DFT results

| crystal | case | functional | remark | result |
|---|---|---|---|---|
| amorphous Ga2O3 | O atom (bonded to 3 Ga; 3.61 Å from the defect) at an O vacancy holding one H (charge -1; as H on metal; the missing O was bonded to 3 Ga; nearest metals Ga at 1.6 Å, Ga at 1.9 Å, Ga at 2.1 Å, Ga at 3.2 Å and Ga at 3.4 Å) | r2SCAN | such values missed their lab check; a learned potential made the glass; metals trap two of the electrons | ¹⁷O NMR quadrupolar coupling parameter C_Q 4.60 MHz; asymmetry parameter η of the electric field gradient tensor 0.70 |
| amorphous In-Ga-Zn oxide (In:Ga:Zn = 3:2:1) | O atom (bonded to 1 In and 2 Zn at 1.93 to 2.06 Å), defect-free, quenched sample 4 | r²SCAN with semicore states | such values missed their lab check; a learned potential made the glass | ¹⁷O NMR quadrupolar coupling parameter C_Q 3.59 MHz |
| In-Ga-O in the amorphous phase (In:Ga at. ratio 1:5) | O atom (bonded to 1 In and 2 Ga at 1.81 to 2.12 Å), no defects, quench #4 | r²SCAN with semicore states | such values missed their lab check; a learned potential made the glass | ¹⁷O NMR quadrupolar coupling parameter C_Q 5.81 MHz |
| amorphous Ga-Zn oxide (Ga:Zn = 1:1) | O atom (bonded to 2 Ga and 1 Zn at 1.86 to 2.04 Å), defect-free, quenched sample 6 | LAK on r²SCAN geometries | such values missed their lab check; a learned potential made the glass | ¹⁷O NMR quadrupolar coupling parameter C_Q 4.29 MHz |
| amorphous In-Ga oxide (In:Ga = 1:2) | O atom (bonded to 3 Ga; 3.17 Å from the defect) at interstitial H (charge +1; as a hydroxyl; nearest metals Ga at 2.5 Å, Ga at 2.6 Å, Ga at 2.8 Å, Ga at 2.9 Å and In at 3.1 Å) | HSE06 on r²SCAN geometries | such values missed their lab check; a learned potential made the glass; includes a lasting rearrangement of the glass | ¹⁷O NMR quadrupolar coupling parameter C_Q 6.10 MHz |
| amorphous In-Ga-Zn oxide (In:Ga:Zn = 4:1:1) | O atom (bonded to 2 In and 1 Ga; 2.50 Å from the defect) at an O vacancy with one H 4.1 Å away (charge -1; as H on metal; the missing O was bonded to 3 In and 1 Ga; the metals nearest to the vacant site are In at 1.6 Å, In at 1.7 Å, In at 2.5 Å, In at 3.3 Å and In at 3.4 Å) | HSE06 on r²SCAN geometries | such values missed their lab check; a learned potential made the glass; it may ionize in a larger cell; metals trap two of the electrons, and in HSE06 such forms are almost never as stable as charge +1 | ¹⁷O NMR quadrupolar coupling parameter C_Q 6.21 MHz |
| In-Zn-O in the amorphous phase (In:Zn at. ratio 5:1) | O atom (bonded to 3 In and 1 Zn; to 4 In and 1 Zn without the defect; 3.41 Å from the defect) at interstitial H (charge -1; as a hydroxyl; nearest metals In at 2.6 Å, In at 2.7 Å, In at 2.7 Å, In at 3.0 Å and In at 3.1 Å) | HSE06 on r²SCAN geometries | such values missed their lab check; a learned potential made the glass; it may ionize in a larger cell; metals trap two of the electrons, and in HSE06 such forms are almost never as stable as charge +1; includes a lasting rearrangement of the glass | ¹⁷O NMR quadrupolar coupling parameter C_Q 3.41 MHz |
| amorphous In-Ga-Zn oxide (In:Ga:Zn = 1:1:4) | O atom (bonded to 1 In, 1 Ga and 1 Zn at 1.81 to 2.06 Å), defect-free, quenched sample 5 | LAK on r²SCAN geometries | such values missed their lab check; a learned potential made the glass | ¹⁷O NMR quadrupolar coupling parameter C_Q 4.64 MHz |
| In-Ga-Zn oxide (amorphous, 2:1:1 metal atomic ratio) | O atom (bonded to 2 In, 1 Ga and 1 Zn; 2.60 Å from the defect) at an O vacancy (charge +2; the missing O was bonded to 3 In and 1 Ga; nearest metals In at 2.2 Å, In at 2.3 Å, Ga at 2.4 Å, In at 2.5 Å and In at 3.3 Å) | HSE06 on r²SCAN geometries | such values missed their lab check; a learned potential made the glass | ¹⁷O NMR quadrupolar coupling parameter C_Q -3.46 MHz |
| In-Ga-Zn oxide (amorphous, 1:2:1 metal atomic ratio) | O atom (bonded to 1 In, 1 Ga and 1 Zn at 1.85 to 2.27 Å), no defects, quench #6 | r²SCAN with semicore states | such values missed their lab check; a learned potential made the glass | ¹⁷O NMR quadrupolar coupling parameter C_Q 5.33 MHz |
| amorphous In-Zn oxide (In:Zn = 2:1) | O atom (bonded to 4 In; 3.56 Å from the defect) at an O vacancy holding two H (charge 0; as two H on metals; the missing O was bonded to 4 In; nearest metals In at 2.1 Å, In at 2.3 Å, In at 2.4 Å, In at 2.8 Å and Zn at 3.7 Å) | r2SCAN | such values missed their lab check; a learned potential made the glass | ¹⁷O NMR quadrupolar coupling parameter C_Q 2.72 MHz; asymmetry parameter η of the electric field gradient tensor 0.35 |
| amorphous Ga-Zn oxide (Ga:Zn = 2:1) | O atom (bonded to 2 Ga and 1 Zn at 1.85 to 1.98 Å) (the lower in coupling of 2 such), defect-free, quenched sample 3 | r²SCAN with semicore states | such values missed their lab check; a learned potential made the glass | ¹⁷O NMR quadrupolar coupling parameter C_Q 3.72 MHz |
| In-Zn-O in the amorphous phase (In:Zn at. ratio 1:2) | O atom (bonded to 4 In; 3.10 Å from the defect) at an O vacancy holding one H (charge -1; as H on metal; the missing O was bonded to 3 In and 1 Zn; nearest metals In at 2.2 Å, In at 2.2 Å, Zn at 2.3 Å, In at 2.3 Å and In at 3.1 Å) | LAK on r²SCAN geometries | such values missed their lab check; a learned potential made the glass; it may ionize in a larger cell; metals trap two of the electrons, and in HSE06 such forms are almost never as stable as charge +1 | ¹⁷O NMR quadrupolar coupling parameter C_Q 4.40 MHz |
| In-Ga-Zn oxide (amorphous, 1:3:2 metal atomic ratio) | O atom (bonded to 1 In, 1 Ga and 1 Zn; 3.51 Å from the defect) at an O vacancy (charge +2; the missing O was bonded to 1 In, 1 Ga and 2 Zn; nearest metals Ga at 2.0 Å, Zn at 2.1 Å, Zn at 2.5 Å, In at 2.7 Å and Ga at 3.5 Å) | r2SCAN | such values missed their lab check; a learned potential made the glass; includes a lasting rearrangement of the glass | ¹⁷O NMR quadrupolar coupling parameter C_Q 4.07 MHz; asymmetry parameter η of the electric field gradient tensor 0.74 |
| amorphous Ga-Zn oxide (Ga:Zn = 1:5) | O atom (bonded to 4 Zn at 1.93 to 2.01 Å), defect-free, quenched sample 3 | LAK on r²SCAN geometries | such values missed their lab check; a learned potential made the glass | ¹⁷O NMR quadrupolar coupling parameter C_Q 2.56 MHz |
| amorphous In-Ga oxide (In:Ga = 1:1) | O atom (bonded to 2 In and 1 Ga; 2.79 Å from the defect) at interstitial H (charge -1; as H on metal; nearest metals In at 1.7 Å, Ga at 2.7 Å, In at 2.8 Å, Ga at 2.8 Å and Ga at 3.4 Å) | HSE06 on r²SCAN geometries | such values missed their lab check; a learned potential made the glass; usually not the lowest form at this charge | ¹⁷O NMR quadrupolar coupling parameter C_Q 5.23 MHz |
| In-Ga-Zn oxide (amorphous, 1:1:2 metal atomic ratio) | O atom (bonded to 2 In and 1 Zn at 1.96 to 2.07 Å), no defects, quench #8 | LAK on r²SCAN geometries | such values missed their lab check; a learned potential made the glass | ¹⁷O NMR quadrupolar coupling parameter C_Q 3.56 MHz |
| In-Ga-Zn oxide (amorphous, 5:1:6 metal atomic ratio) | O atom (bonded to 2 In and 2 Zn; 3.25 Å from the defect) at interstitial H (charge -1; as H on metal; nearest metals Zn at 1.6 Å, Zn at 1.7 Å, In at 3.1 Å, In at 3.4 Å and Zn at 3.4 Å) | HSE06 on r²SCAN geometries | such values missed their lab check; a learned potential made the glass; usually not the lowest form at this charge; includes a lasting rearrangement of the glass | ¹⁷O NMR quadrupolar coupling parameter C_Q 2.92 MHz |
| In-Ga-O in the amorphous phase (In:Ga at. ratio 3:1) | O atom (bonded to 3 In and 1 Ga; 2.91 Å from the defect) (the higher in coupling of 2 such) at an O vacancy holding one H (charge +1; as H on metal; the missing O was bonded to 4 In; nearest metals In at 2.2 Å, In at 2.4 Å, In at 2.6 Å, In at 2.7 Å and Ga at 2.9 Å) | LAK on r²SCAN geometries | such values missed their lab check; a learned potential made the glass | ¹⁷O NMR quadrupolar coupling parameter C_Q 2.74 MHz |
| In-Ga-Zn oxide (amorphous, 2:1:3 metal atomic ratio) | O atom (bonded to 1 In and 3 Zn; 3.43 Å from the defect) at an O vacancy (charge 0; the missing O was bonded to 2 In and 2 Zn; nearest metals In at 1.6 Å, Zn at 1.8 Å, In at 2.3 Å, Zn at 2.5 Å and Zn at 3.4 Å) | HSE06 on r²SCAN geometries | such values missed their lab check; a learned potential made the glass | ¹⁷O NMR quadrupolar coupling parameter C_Q 1.65 MHz |
| In-Zn-O in the amorphous phase (In:Zn at. ratio 1:5) | O atom (bonded to 2 In and 2 Zn; 2.93 Å from the defect) at an O vacancy (charge 0; the missing O was bonded to 1 In and 3 Zn; nearest metals Zn at 1.3 Å, Zn at 1.5 Å, Zn at 2.1 Å, In at 2.6 Å and In at 3.4 Å) | HSE06 on r²SCAN geometries | such values missed their lab check; a learned potential made the glass; includes a lasting rearrangement of the glass | ¹⁷O NMR quadrupolar coupling parameter C_Q 1.54 MHz |
| amorphous In-Ga-Zn oxide (In:Ga:Zn = 1:4:1) | O atom (bonded to 3 Ga and 1 Zn; 2.31 Å from the defect) at an O vacancy holding one H (charge +1; as H on metal; the missing O was bonded to 1 In, 1 Ga and 2 Zn; nearest metals Zn at 1.9 Å, Zn at 1.9 Å, In at 2.2 Å, Ga at 2.5 Å and Ga at 3.6 Å) | HSE06 on r²SCAN geometries | such values missed their lab check; a learned potential made the glass | ¹⁷O NMR quadrupolar coupling parameter C_Q 1.42 MHz |
| low-density a-InGaZnO4 (ρ = 5.53 g/cm³) | O atom (bonded to 1 Ga and 2 Zn; 3.44 Å from the defect) at two interstitial H from a split H2 (charge 0; as one H on metal and a hydroxyl; the metals nearest to either H are Zn at 1.7 Å, Zn at 1.7 Å, Zn at 2.3 Å, Ga at 2.4 Å and Ga at 2.6 Å) | HSE06 on r²SCAN geometries | such values missed their lab check; a learned potential made the glass | ¹⁷O NMR quadrupolar coupling parameter C_Q 5.67 MHz |
| In-Ga-Zn oxide (amorphous, 3:1:1 metal atomic ratio) | O atom (bonded to 2 In and 1 Ga at 1.87 to 2.08 Å), no defects, quench #6 | LAK on r²SCAN geometries | such values missed their lab check; a learned potential made the glass | ¹⁷O NMR quadrupolar coupling parameter C_Q 3.45 MHz |
| In-Zn-O in the amorphous phase (In:Zn at. ratio 1:1) | O atom (bonded to 1 In and 2 Zn; 3.30 Å from the defect) at an O vacancy (charge +2; the missing O was bonded to 1 In and 3 Zn; nearest metals In at 1.9 Å, Zn at 2.2 Å, Zn at 2.6 Å, Zn at 3.0 Å and Zn at 3.3 Å) | r2SCAN | such values missed their lab check; a learned potential made the glass; includes a lasting rearrangement of the glass; the sign means little, as η is near 1 | ¹⁷O NMR quadrupolar coupling parameter C_Q 3.38 MHz; asymmetry parameter η of the electric field gradient tensor 0.96 |
| amorphous In-Ga oxide (In:Ga = 2:1) | O atom (bonded to 2 In and 1 Ga; 3.52 Å from the defect) at an O vacancy holding one H (charge +1; as H on metal; the missing O was bonded to 4 In; nearest metals In at 2.1 Å, In at 2.1 Å, In at 2.4 Å, In at 2.5 Å and Ga at 3.4 Å) | HSE06 on r²SCAN geometries | such values missed their lab check; a learned potential made the glass; the sign means little, as η is near 1 | ¹⁷O NMR quadrupolar coupling parameter C_Q 3.39 MHz |
| In-Ga-Zn oxide (amorphous, 2:3:1 metal atomic ratio) | O atom (bonded to 2 Ga and 1 Zn at 1.85 to 1.98 Å), no defects, quench #4 | r²SCAN with semicore states | such values missed their lab check; a learned potential made the glass | ¹⁷O NMR quadrupolar coupling parameter C_Q 5.73 MHz |
| Ga-Zn-O in the amorphous phase (Ga:Zn at. ratio 1:2) | O atom (bonded to 3 Ga and 1 Zn; 3.48 Å from the defect) at interstitial H (charge +1; as a hydroxyl; nearest metals Zn at 2.3 Å, Zn at 2.4 Å, Ga at 2.5 Å, Zn at 2.8 Å and Zn at 3.0 Å) | HSE06 on r²SCAN geometries | such values missed their lab check; a learned potential made the glass | ¹⁷O NMR quadrupolar coupling parameter C_Q 2.49 MHz |
| amorphous In-Zn oxide (In:Zn = 1:3) | O atom (bonded to 2 In and 2 Zn; 3.88 Å from the defect) at interstitial H (charge +1; as a hydroxyl; nearest metals Zn at 2.2 Å, Zn at 2.3 Å, Zn at 2.5 Å, Zn at 2.7 Å and Zn at 2.7 Å) | HSE06 on r²SCAN geometries | such values missed their lab check; a learned potential made the glass | ¹⁷O NMR quadrupolar coupling parameter C_Q -3.44 MHz |
| amorphous In-Ga-Zn oxide (In:Ga:Zn = 3:1:2) | O atom (bonded to 3 In and 1 Zn; 3.17 Å from the defect) at an O vacancy holding one H (charge +1; as H on metal; the missing O was bonded to 1 In and 2 Zn; nearest metals Zn at 1.9 Å, Zn at 2.0 Å, In at 2.1 Å, In at 3.3 Å and Ga at 3.4 Å) | r2SCAN | such values missed their lab check; a learned potential made the glass | ¹⁷O NMR quadrupolar coupling parameter C_Q 2.33 MHz; asymmetry parameter η of the electric field gradient tensor 0.45 |
| amorphous Ga-Zn oxide (Ga:Zn = 5:1) | O atom (bonded to 2 Ga and 1 Zn; 3.22 Å from the defect) at interstitial H (charge -1; as a hydroxyl; nearest metals Ga at 2.5 Å, Zn at 2.5 Å, Ga at 2.6 Å, Ga at 2.7 Å and Ga at 2.9 Å) | LAK on r²SCAN geometries | such values missed their lab check; a learned potential made the glass; metals trap two of the electrons | ¹⁷O NMR quadrupolar coupling parameter C_Q 5.22 MHz |
| In-Ga-Zn oxide (amorphous, 10:1:1 metal atomic ratio) | O atom (bonded to 4 In; 3.20 Å from the defect) at an O vacancy holding two H (charge 0; as two H on metals; the missing O was bonded to 2 In and 1 Ga; nearest metals In at 1.8 Å, In at 2.1 Å, Ga at 2.9 Å, In at 3.2 Å and In at 3.5 Å) | r2SCAN | such values missed their lab check; a learned potential made the glass | ¹⁷O NMR quadrupolar coupling parameter C_Q -0.97 MHz; asymmetry parameter η of the electric field gradient tensor 0.64 |